First-principles data

Q: What does DFT (r2SCAN) give for a Zn atom (bonded to 4 O; 2.51 Å from the defect) at interstitial H (charge -1; as a hydroxyl; nearest metals Ga at 2.4 Å, Zn at 2.5 Å, Zn at 2.6 Å, In at 2.7 Å and In at 2.8 Å) in non-crystalline InGaZnO₄ formed by cooling at 3 kelvin per picosecond (remark: not checked against measurements; a learned potential made the glass; metals trap two of the electrons, and in HSE06 such forms are almost never as stable as charge +1; includes a lasting rearrangement of the glass; without the cell's charged background, about 0.2 eV higher per unit of positive charge; with the core hole its sign may differ)?
A: The initial-state chemical shift of the Zn 1s binding energy from its mean in the defect-free film is 0.20 eV and the change in the atom's initial-state Zn 1s binding energy on introducing the defect is -0.11 eV.